## strontium and molybdenum co-doped HfO₂, monoclinic P21/c polymorph, 3.12% and 3.12% of cation sites respectively, zero external stress, random alloy modelled by one Hf₃₀SrMoO₆₄ SQS
GGA-PBEsol results
mean static permittivity (at fixed strain): 19.4
lowest principal static permittivity (at fixed strain): 15.7
middle principal static permittivity (at fixed strain): 20.2
highest principal static permittivity (at fixed strain): 22.2

## Mo₃Si (space group Pm-3n, cubic), W interstitial migration
r²SCAN results
remark: not checked against measurements
migration barrier (in all three dimensions): 1.52 eV
solution energy at the highest saddle (against bulk W): 9.37 eV
energy of the true interstitial above the lowest form, where it takes a host atom's site: 0.81 eV
migration barrier as a true interstitial, never resting on a host atom's site: 1.07 eV

## unpassivated Ge(100) reconstructed into asymmetric dimers with p(2×2) periodicity, band of the antisymmetric C-H stretch of CH3 bonded to C (7 modes per cell) at the reacting site after the step Hf(NEtMe)4 → Hf(NEtMe)3* + NEtMe*, in-plane cell area of 1.3 nm²
r2SCAN+rVV10 results
remark: the product may have lower forms
mean length of the stretching bonds: 1.093 Å
Cartesian force constant between the bond's two atoms (along the bond): 29.7 eV/Å²

## reaction MoH2Cp2* → MoH2(cyclo[CCHCHCHCH])(Cp)* + H* on Mo(321) precovered with 1.8 (Cp) per nm², in-plane cell area 1.67 nm²
optB88-vdW//rev-vdW-DF2 results
remark: the same calculation in rev-vdW-DF2 missed its lab check on clean surfaces' barriers; an adsorbate's ring lies on the surface, and has nearly left its metal; an adsorbed state may be short-lived; it may split as it lands
activation barrier from the adsorbed reactant: 0.69 eV

## alpha-quartz SiO₂, complex of Zr on the Si site and F on the O site (Zr_Si–F_O), lowest formation energy configuration for each q
HSE06 results
remark: not checked against measurements
lowest principal value of the elastic dipole (positive if it expands the crystal) (charge -1, Fermi level at the valence band top): 1.7 eV
middle principal value of the elastic dipole (positive if it expands the crystal) (charge -1, Fermi level at the valence band top): 4.8 eV
highest principal value of the elastic dipole (positive if it expands the crystal) (charge -1, Fermi level at the valence band top): 12.9 eV

## MoSi2 (space group I4/mmm), Co on Mo's site
RPBE on r2SCAN geometries results
remark: not checked against measurements; may not be converged with the cell's size
solution energy (against bulk Co and bulk Mo): 1.77 eV

## rock salt ZnS with Mg on 50% of the cation sites, stress-free, one quasi-random Zn24Mg24S48 cell
r2SCAN+rVV10 results
remark: this method missed its lab check
energy relative to the wurtzite phase: 225.8 meV per formula unit

## platinum impurity at the (11-22)[1-100] symmetric tilt boundary in hexagonal close-packed ruthenium, solute concentration at the boundary of 1 atom/0.95 nm²
GGA-PBEsol results
remark: only its sign in r2SCAN was checked against measurements
Rice-Wang change in the work of separation per solute atom (negative if embrittling) (solute at its most stable site on either fracture surface): -0.70 eV

## H_i near the SiO₂/Si₀.₅Ge₀.₅(001) interface, Si₀.₅Ge₀.₅ coherently strained to Si, 0.4 Å from interface 2 in a-SiO₂, bonded to 1 Si for q = +1 and to 1 Si for q = -1
r²SCAN results
remark: one site in one model; its rebonding leaves an atom further out short of a bond; the same calculation in HSE06 missed its lab check
transition level above valence band of Si0.5Ge0.5 (0/-1): 0.24 eV

## (0001)-oriented wurtzite Al₀.₈₆B₀.₁₄N between short-circuited nitrogen-terminated TiN(111) electrodes, 8-cation-layer film, minority cations ordered in zigzag chains, rocksalt TiN electrodes strained to the film lattice, monodomain
LDA on r2SCAN+rVV10 geometries results
remark: the same calculation in HSE06 missed its lab check; an electrode reconstructed; an interface reacted
electron barrier (interface that the polarization points away from): 3.31 eV
electron barrier (interface that the polarization points toward): 3.26 eV
hole barrier (interface that the polarization points away from): 1.25 eV
hole barrier (interface that the polarization points toward): 1.30 eV

## bare β-Ga2O3(010), surface Ga atom (bonded to 3 O, and to F of the adsorbate; 0.1 Å below the adsorbate-free surface's top heavy atom; one of 2 alike) beside reacted WF6 (split into F5W (on Ga and O) and F (on Ga)), coverage 0.73 per nm²
HSE06 ΔSCF on r2SCAN+rVV10 geometries results
remark: its lab check passed, but had no case like this; the surface is metastable, as it has a lower form; other products may be lower
core-level Ga 2p3/2 binding-energy shift (relative to the substrate's own line): 0.09 eV

## TiC (space group Fm-3m, cubic), Ir diffusion by exchange with a vacancy, substituting for Ti, as a complex with a vacant Ti site
RPBE on r2SCAN geometries results
remark: the same calculation in r2SCAN missed its lab check
activation energy of diffusion at a fixed vacancy concentration: 5.60 eV

## a C dangling bond (backed by three C, a C on a Si site of the top layer) with added S near the interface of SiO2 on the polar faces of 4H-SiC (model 4), 1.1 Å into the 4H-SiC from interface 1, the Si face, (0001), of 4H-SiC against SiO2
HISS results
remark: one site in one model; the site was built around H, so may be tight; a lower structure may be missing; its depth differs with its charge; not checked against measurements
binding energy (positive if bound) relative to a free S atom (charge 0 before and after): 1.97 eV
binding energy (positive if bound) relative to a free S atom (charge -1 before and after): 3.30 eV
binding energy (positive if bound) relative to a free S atom (Fermi level at mid-gap of 4H-SiC): 1.97 eV
binding energy (positive if bound) relative to a free S atom (Fermi level at the CBM of 4H-SiC): 3.02 eV

## a free-standing (100) film of 6 cation layers cut from non-polar orthorhombic (Pbcn) ZrO2, indexed on a 5.0 × 5.6 × 5.2 Å cell, with 1 HF taken up on each face per 29 Å² cell
r2SCAN on r2SCAN+rVV10 geometries results
remark: not checked against measurements; the Pbcn crystal isn't quite a minimum; sensitive to the arrangement of H
magnitude of the difference between its faces' vacuum levels: 0.00 eV

## amorphous GeO2, reaction Ge-O + NH3 → Ge-NH2 + H-O of one molecule with one Ge-O bond, at one 1.76 Å bond picked as typical, with the attacked Ge bonded to O at 1.76, O at 1.76, O at 1.76 and O at 1.77 Å, and the leaving O to 2 Ge at an angle of 126° to the bond
r2SCAN+rVV10 results
remark: this method missed its lab check on reaction energies; a learned potential made the glass; other bonds change too; includes a lasting rearrangement of the glass
free energy of reaction (each gas at 1 bar, 25 °C): 0.41 eV
free energy of reaction (each gas at 1 bar, 400 °C): 1.03 eV
free energy of reaction (each gas at 1 bar, 900 °C): 1.82 eV

## an O vacancy near the interface of SiO2 on the polar faces of GaN, 1.1 Å into the amorphous SiO2 from interface 2, the N face, (000-1), of GaN against SiO2, total charge 0, reaction: Si-Si + HF → Si-F + H-Si
r2SCAN+rVV10 results
remark: one path at one site in one model; more than one step, with one saddle converged; not checked against measurements
energy of the transition state relative to the neutral site alone and HF in the gas: 1.24 eV

## NbC (space group Fm-3m, cubic), Rh on the Nb site (Rh_Nb)
r²SCAN results
remark: not checked against measurements
solution energy (against bulk Rh and bulk Nb): 3.60 eV

## SrF₂ (space group Fm-3m, cubic), fluorite phase, (111)[11-2] shear deformation with the remaining strain components free to relax
RPBE results
remark: not checked against measurements; in r2SCAN an instability sets in before the peak
engineering shear strain at the peak stress: 23.2 %

## Al₃InP₄ (space group P-43m, cubic), N interstitial (Nᵢ), ordered phase of the alloy
r2SCAN with HSE06 band edges results
remark: a lower state may be missing
lowest stable charge: -1 e

## one Ca atom on substrate-free monolayer 1H-MoTe₂ with an isolated O_Te point defect in the top Te sublayer
RPBE on r2SCAN+rVV10 geometries results
remark: not checked against measurements
barrier to pass through the sheet from where it lands (from above): 3.32 eV
barrier to pass through the sheet from where it lands (from below): 1.93 eV

## B4 ZnO, Ru on the Zn site (Ru_Zn), total spin moment of 0 μB in the +2 charge state and 1 μB in the +1 charge state, with a metastable structure in the +1 charge state
HISS results
remark: a lower electronic state was found; such values missed their lab check
emission width at 0 K (hole capture at charge +1): 0.53 eV

## elementary step CO* → C* + O* on a NiSi(111) slab exposing both Ni and Si and precovered with 8.6 CO/nm², in-plane cell area 1.16 nm²
harmonic transition-state theory on optB88-vdW//rev-vdW-DF2 results
remark: the same calculation in rev-vdW-DF2 missed its lab check on clean surfaces' barriers; the surface itself rearranges; the layer rearranges into a higher form than its reference, and a lower one may exist; the barrier may be far too high, as the path may not begin at the reactant's lowest pose
log10 of the backward rate constant in s⁻¹ (300 °C, per site at unit coverages): -9.5

## Ta (space group Im-3m), randomly placed Br atoms on Ta sites, 6.0 per 100 lattice sites
r2SCAN on PBEsol geometries results
rough share of the projected density of states at the Fermi level (on Ta): 99 %
rough share of the projected density of states at the Fermi level (on Br): 1 %

## amorphous In-Zn-O with In:Zn = 1:2, In atom (with a share of the trapped electrons; neighbours O at 2.08, 2.19 and 2.26 Å; nearest metal Zn at 2.62 Å; 3.16 Å from the defect) at interstitial H (charge -1; as a hydroxyl; nearest metals Zn at 2.4 Å, Zn at 2.5 Å, Zn at 2.5 Å, Zn at 2.5 Å and In at 3.1 Å)
HSE06 on r2SCAN geometries results
remark: such values missed their lab check, which had only other elements; a learned potential made the glass; it may ionize in a larger cell; metals trap two of the electrons, and in HSE06 such forms are almost never as stable as charge +1; includes a lasting rearrangement of the glass
quadrupole coupling C_Q of ¹¹⁵In: -464 MHz
field-gradient asymmetry η: 0.44

## surface-hydroxylated m-HfO₂(-111) (2.3 OH_t and 2.3 OH_br per nm²), S atom (bonded to O and Hf of the surface) of adsorbed atomic S, adsorption density 0.76 nm⁻²
r2SCAN on r2SCAN+rVV10 geometries results
remark: a bond of the surface opens
Bader charge of S (ground state): -0.12 e
Bader charge of S (with the core hole, counting its charge): 0.17 e
adsorbate's gain of Bader electrons with the core hole (which overstates the charge transfer): 0.71

## reaction Rh(cod)(Cp)* → Rh(cyclo[CCHCHCHCH])(cod)* + H* on Rh(211) precovered with 11.2 H per nm², 1.78 nm² cell, cod: 1,5-cyclooctadiene
optB88-vdW//rev-vdW-DF2 results
remark: the same calculation in rev-vdW-DF2 missed its lab check on clean surfaces' barriers
energy of the transition state relative to the gas-phase reactant: -0.91 eV
energy of the transition state less that on the clean surface, both relative to the gas: 1.54 eV

## amorphous InGaZnO₄ with a low mass density of 4.75 g cm⁻³, O atom (bonded to 1 In, 1 Ga and 1 Zn; 2.64 Å from the defect) at an O vacancy with one H 4.1 Å away (charge +1; as H on metal; the missing O was bonded to 2 Ga and 1 Zn; the metals nearest to the vacant site are Zn at 2.0 Å, Ga at 2.5 Å, Ga at 3.3 Å, In at 3.6 Å and In at 3.7 Å)
r²SCAN results
remark: not checked against measurements; a learned potential made the glass; includes a lasting rearrangement of the glass; without the cell's charged background, about 0.2 eV higher per unit of positive charge; with the core hole its sign may differ
initial-state O 1s binding-energy shift (relative to its element's mean in the defect-free film): 0.57 eV
initial-state O 1s binding-energy shift (relative to the same atom without the defect): -0.05 eV

## Ir(111), with a quarter layer of O in fcc hollows (2×2), C atom (bonded to 3 H and N; one of 8 alike) of intact adsorbed Hf(NMe2)4, coverage 0.98 per nm²
RPBE ΔSCF on r2SCAN+rVV10 geometries results
remark: not checked against measurements
core-level C 1s binding-energy shift (relative to C bonded to 3 H and N in gaseous Hf(NMe2)4, a mean over 8 such atoms, after adding the adsorbate-free surface's work function): -0.92 eV

## Ca/Ti co-substituted wurtzite GaN with cation-site fractions of 8.33% Ca and 8.33% Ti, (0001) film, in-plane biaxial strain -2%, a single quasi-random Ga₄₀Ca₄Ti₄N₄₈ configuration, best (lowest) unconstrained path found for reversing P in 48 f.u.
HSE06 on r2SCAN+rVV10 geometries results
computed band gap (at the transition state): 2.97 eV

## 3C-SiC (space group F-43m, cubic), Au on the Si site (Au_Si), polytype 3C, defect charge -2, total spin 1/2, point group close to Cs
DD-PBE0 on HSE06 geometries results
net spin on all the Au atoms: 0.23 electrons
net spin on all the C atoms: 0.67 electrons
net spin on all the Si atoms: 0.10 electrons

## the product complex of the gas-phase ligand exchange Co(Me-amd)2 + AlH3 → CoH(Me-amd) + AlH2(Me-amd), quartet; Me-amd: N,N'-dimethylacetamidinate
r2SCAN-D4//ωB97X-D3(BJ) results
remark: not checked against measurements
enthalpy at 298 K relative to the separated reactants: -272.4 kJ/mol

## shorted capacitor of wurtzite Al0.67Sc0.33N (0001) on Mo(110) and under Ti-ended TiN(111), 8 cation planes thick, ordered alloy with zigzag chains of the rarer cation, bcc Mo and rock-salt TiN strained to fit the film, abrupt single-domain model, polarized away from the top interface, at the interface that the polarization points toward
r2SCAN+rVV10 results
remark: not checked against measurements; the top electrode is strained by up to 5.6%
areal density of contacts from the film's N to the electrode's Mo: 1.2 per nm²
shortest length of contacts from the film's N to the electrode's Mo: 2.64 Å
mean length of contacts from the film's N to the electrode's Mo: 2.64 Å
areal density of contacts from the film's Al to the electrode's Mo: 19.3 per nm²
shortest length of contacts from the film's Al to the electrode's Mo: 2.74 Å
mean length of contacts from the film's Al to the electrode's Mo: 3.01 Å